DFT results

DFT (PBEsol) run on Ti2LaNaO6 [P4/mmm], (100) plane strained biaxially by +2%, remaining dimensions unchanged (remark: doubtful) finished: hole mass (harmonic mean over directions) = 1.228 m_e
DFT-LDA run on Al2SnZnMg [I4mm] (remark: doubtful: it includes the strain energy of another functional's geometry) finished: formation energy = 0.0 eV/atom
HSE06 hybrid DFT run on SrCa3Cu4 [P3m1] finished: formation energy = -0.1 eV/atom
rVV10 run on Zn2MgCl6 [C2/m] finished: formation energy = -1.5 eV/atom
HSE06 hybrid DFT run on Mg2CdHgSe4 [I-42m] finished: mean electron effective mass = 0.15 m_e
DFT-LDA run on FeZr3Hf3Sb2 [P-62m] finished: calculated band gap = 0.0 eV
rev-vdW-DF2 run on In4Y [P21/m] finished: density of states within about 0.2 eV of the Fermi level = 0.441 states/eV per atom
PBEsol+DMFT run on TiSeHBr [R3m] finished: calculated band gap = 1.0 eV
SOGGA run on CoYSm [Immm] (remark: doubtful) finished: net magnetic moment = 2.0 μB/atom
rev-vdW-DF2 run on Al2PtHf6 [P-62m], +1.6% strain applied along the [1-100] axis finished: calculated band gap = 0.0 eV
r2SCAN meta-GGA run on C3S2 [Cmce] (remark: doubtful: it includes the strain energy of another functional's geometry) finished: formation energy = 0.5 eV/atom
r2SCAN meta-GGA run on ordered Mg0.5Zn0.5Ag [P4/mmm], keeping the MgAg2Sn lattice (remark: doubtful) finished: mean Fermi velocity = 12.06 10⁵ m/s
DFT-LDA run on Zn2ZrSb [I-4m2] finished: density of states within about 0.2 eV of the Fermi level = 0.368 states/eV per atom, mean Fermi velocity = 5.285 10⁵ m/s
r2SCAN meta-GGA run on Mo7Ti [Cmmm] finished: longest distance from Mo to its first shell of neighbours = 2.747 Å
DFT (PBEsol) run on SnAl3IrY3Ge [P-6], +1.5% [11-20] uniaxial strain, lateral dimensions fixed finished: density of states within about 0.2 eV of the Fermi level = 0.263 states/eV per atom, energy relative to the unstrained cell = 2.175 meV/atom, uniaxial stress, positive in tension = 2.260 GPa
DFT (PBEsol) run on Mo5Al [Cmmm] finished: volume = 15 Å³/atom